{"compound": "BaSr5Se3Te3", "space_group": "Cm", "method": "optB88-vdW", "remark": "doubtful: it includes the strain energy of another functional's geometry", "mixing energy relative to Ba2SeTe and Sr2SeTe in the R-3m structure [meV/atom]": 7.909}